Calculated properties

At the PET-MAD-S 1.6 (machine-learned potential) level, tetragonal TaCu₂Zn₃ (space group P4/mmm) shows a bulk modulus of 133 GPa. At the SevenNet-l3i5 (machine-learned potential) level, monoclinic PdRh₃Ni (space group Cm) shows a bulk modulus of 239 GPa. According to MACE-MPA-0 (machine-learned potential), rhombohedral La₂Pd₆P (space group R3̄m) has a bulk modulus of 113 GPa. According to DFT (PBEsol), Sc2Co2Zn (space group Immm) has a bulk modulus of 124 GPa.